Computed values

Compound, Space group, Case, Functional, Remark, Result
cubic nickel disilicide, Fm3̄m, substitutional O (O_Si) in the off-centre configuration, r2SCAN + defect scattering theory, not checked against measurements; the real crystal may never be dilute in its defects, "residual resistivity increase per at.% of defects, dilute limit 28.6 μΩ cm per at.%"
H-covered Si(100)-p(2×1) with all dimers doubly occupied (one H per dimer Si), -, "C atom (in C2H2; bonded to H and C, and to Si of the surface; one of 2 alike) of reacted C2H2 (inserted into a surface Si-Si bond), adsorbed at a surface density of 0.85 × 10¹⁴ per cm²", r2SCAN ΔSCF on r2SCAN+rVV10 geometries, "other products may be lower; less sure, as electrons probably drifted into a level that the hole pulls down", "C 1s binding energy (referenced to the vacuum level of the adsorbate-free surface, calibrated to one measured line) 288.47 eV"